First-principles data

[PBE0@PBE] HfWO5 (Pmn21), +0.5% biaxial strain in the (010) plane: calculated band gap = 2.95 eV
[GLLB-SC] CdInGaSe4 (I-4, tetragonal), biaxially strained by -4.5% in the (110) plane, cell otherwise fixed: calculated band gap = 2.00 eV
[DFT-PBE] ReMn2Cu3Al6 (C2/m, monoclinic), under uniaxial strain of +4.5% in the [001] direction, other dimensions fixed: calculated band gap = 0.00 eV
[DFT-HSE06] ordered InAs0.75Sb0.25 (Amm2, orthorhombic), -1.5% isotropic strain within the (001) plane (remark: doubtful: the step to a band edge, which was taken from another method's bands, may not hold here): calculated band gap = 0.00 eV
[DFT-PBEsol] Sc3CoC4 (Immm, orthorhombic), uniaxial strain ∥ [100]: -2%: calculated band gap = 0.00 eV; vs experiment: unstrained Sc3CoC4 (Immm): band gap 0 eV (a metal, no gap)
[HSE06@PBE] CdSbS2Br (C2/m, monoclinic), uniaxial strain ∥ [100]: -3%: calculated band gap = 2.26 eV
[PBE+D3] Ge2N2O (Cmc21), +2.4% uniaxial strain along [001]: calculated band gap = 2.48 eV
[optB88-vdW] BaSrTiZrO6 (F-43m), -2.4% biaxial strain in the (001) plane: calculated band gap = 2.42 eV
[PBE0@PBE] Ge2Y2Te5 (P-3m1), -1% uniaxial strain along [1-100]: calculated band gap = 1.87 eV
[DFT-PBE] ordered Sn1.5Ge0.5C (I-4m2, tetragonal), under uniaxial strain of +2% in the [110] direction, other dimensions fixed: calculated band gap = 0.00 eV
[PW91] HfTiS4 (P-4m2): calculated band gap = 0.27 eV
[SCAN] Mg2SnGeO6 (R3, rhombohedral), -1% isotropic strain within the (11-20) plane: calculated band gap = 2.95 eV
[DFT (LDA)] γ′-AlNi3 (Pm-3m, cubic): calculated band gap = 0.00 eV; vs experiment: band gap 0 eV (Cu3Au type, a metal, no gap)
[DFT-PBEsol] Rb2AgInCl6 double perovskite (Fm-3m), -1.5% biaxial strain in the (001) plane, other dimensions held: calculated band gap = 0.68 eV
[HSE03] SrAl2TiO6 (P4/mmm, tetragonal), cell parameters taken from SrAl2ZrO6: calculated band gap = 1.01 eV
[DFT-PBE] Pb2ZrTiO6 (Pmm2, orthorhombic), sheared by +3% between the [001] and [100] axes: calculated band gap = 2.51 eV